Simulation summary

We ran DFT-r2SCAN on diffusion of the B interstitial or interstitialcy along the Σ19 (331)[1-10] symmetric tilt grain boundary in diamond-cubic Si (charge state q = 0) (remark: not checked against measurements) and found that its energy of segregation of the defect from the Si bulk (negative when exothermic) is -1.02 eV.